Calculated properties

formula, space group, case, functional, N(E) within ~0.2 eV of EF [states/eV per atom]
tetragonal CaAu₂Si₂, I4/mmm, -, r2SCAN, 0.259
tetragonal Ag₅Al₄, I4/mmm, "(100) face, slab thickness = 8.7 Å", r2SCAN+rVV10, 0.299
orthorhombic HfPdSb, Pnma, "(010) face, slab thickness = 8.7 Å", BLYP, 0.618
Rh2Pd3, -, "(0001) film, about 11 Å thick ({111} on the underlying cubic axes), with Ru for the outermost Rh", PBEsol+SOC, 1.498